{"compound": "dehydrated amorphous SiO2 surface exposing strained silicon atoms and bearing 1.4 free OH groups per square nanometer", "system": "C atom (bonded to N and 3 C; one of 2 alike) of intact adsorbed SiH2(NHtBu)2, adsorbed at a surface density of 0.69 × 10¹⁴ per cm²", "method": "HSE06 ΔSCF on r2SCAN+rVV10 geometries", "remark": "its lab check passed, but had no case like this; one small patch, and a learned potential made the glass; the surface is metastable, as it has a lower form", "binding energy Eb of the carbon 1s level with respect to the vacuum level of the surface without adsorbates (calibrated to one measured line) [eV]": 292.51}